Computed values

ordered CdSe$_{0.375}$Te$_{0.625}$ [Cm], neutral vacancy on the Te sublattice (site 1 of 3), 32-atom cell, chemical potentials of the pure elements by DFT (PBEsol) -> formation energy E$_f$ 2.28 eV
Ca4Cu [P-1], neutral Ca vacancy (10-fold site), 30-atom cell, Cu-rich by r2SCAN meta-GGA (remark: doubtful: a label or description may not fit the structure that was computed) -> formation energy E$_f$ 0.71 eV
Ni$_5$Ge$_3$ [P6$_3$/mcm], neutral interstitial Ni, Ni-rich environment, 32 atoms per supercell by AM05 (remark: doubtful: it includes the strain energy of another functional's geometry) -> formation energy E$_f$ -0.29 eV
Zn8S3Se5 [R3m], neutral S vacancy (site 1 of 3), 48-atom cell, from the pure elements by optPBE-vdW (remark: doubtful: it includes the strain energy of another functional's geometry) -> formation energy E$_f$ 3.49 eV
TaAs2 [C2/m], neutral As vacancy (6-fold site), 36-atom cell, Ta-rich by PET-OMat-S+D3(BJ) (machine-learned potential) -> formation energy E$_f$ 2.01 eV
Ba3WO5Cl2 [P21/m], neutral W vacancy, 44-atom cell, from the pure elements by HSE06 hybrid DFT -> formation energy E$_f$ 13.69 eV
Rb$_2$TcF$_6$ [P$\bar{3}$m1], neutral interstitial Li, 27-atom cell, chemical potentials of the pure elements by r2SCAN meta-GGA -> formation energy E$_f$ -2.41 eV
ScAgGa [P31m], neutral H interstitial, 27-atom cell, from the pure elements by PET-MAD-S 1.6 (machine-learned potential) -> formation energy E$_f$ 0.05 eV